First-principles data

- [Ni(C2H4NO2)3]⁻(aq), octahedral, triplet, ligand bound by 3 amine N and 3 carboxyl O; ligand, in any protonation state: glycinate: ωB97M-V/SMD//B3LYP-D4 with no outer waters minimum WBI of the Ni–O bonds to the ligand's carboxyl donor atoms 0.16, greatest Wiberg BO of any Ni–O(carboxy) bond 0.17, WBI of the Ni–N bond to the ligand's amino group 0.20